1. Ru at the bcc W Σ5 (310)[001] symmetric tilt GB, solute swapped for a W atom 2.1 Å from the plane of the boundary, one per 0.79 nm² of boundary area: r2SCAN (remark: this method missed its lab check) segregation energy from a substitutional site in bulk W (negative if bound) -0.62 eV